Na4SrSi3O9 (R32); DFT-r2SCAN (remark: signs depend on the cell's orientation); SHG tensor component d11: -0.07 pm/V
ordered In0.25Al0.75N (Cm); DFT-r2SCAN (remark: signs depend on the cell's orientation); SHG tensor component d32: 1.70 pm/V; SHG tensor component d13: -1.52 pm/V; SHG tensor component d11: -0.86 pm/V; SHG tensor component d12: -0.37 pm/V; SHG tensor component d31: -0.19 pm/V; SHG tensor component d33: -0.08 pm/V
NaSnN (P63mc); DFT-r2SCAN (remark: signs depend on the cell's orientation); SHG tensor component d31: -10.6 pm/V; SHG tensor component d33: 7.73 pm/V
InAl2N3 (Cmc21); DFT-r2SCAN (remark: signs depend on the cell's orientation); SHG tensor component d32: 2.13 pm/V; SHG tensor component d33: 1.18 pm/V; SHG tensor component d31: -0.64 pm/V